Simulation summary

Q: What does DFT (PBEsol) give for zircon gadolinium orthovanadate (-2.4% uniaxial strain parallel to [001])?
A: The mean ε_trans is 0.727 %.

Task: estimate the DFT (PBEsol) result for AlB2N2P in Imm2, no. 44.
Answer: formation energy -0.7 eV/atom

Task: estimate the HISS result for Mn2Fe3Pt2Co in Pmm2, no. 25 (remark: doubtful: the cell isn't fully relaxed).
Answer: magnetic moment 2.7 μB/atom

Q: What does DFT (PBEsol) give for AgCu2BiSe4 in I-42m, no. 121?
A: The elastic tensor component C33 is 78.47 GPa, the elastic tensor component C44 is 16.94 GPa, the Hill-averaged Poisson ratio is 0.400, the aggregate compressional wave velocity VP is 3.530 km s⁻¹, the polycrystalline transverse sound velocity is 1.443 km s⁻¹ and the elastic-constant Debye temperature TD is 168.1 K.